Formula	Symmetry	System	Method	Remark	Defect formation energy [eV]
Cs<sub>2</sub>IrPdO<sub>6</sub>	No. 164	neutral missing oxygen atom, vs. pure elements, 30 atoms/cell	r2SCAN+D3(BJ)	not the ground state; doubtful: it includes the strain energy of another functional's geometry	1.77